Compound & Symmetry & Method & Volume [Å3/atom] \\
\hline
Ti$_{6}$CSb$_{2}$ & P$\bar{6}$2m & DFT-PBEsol & 15.7 \\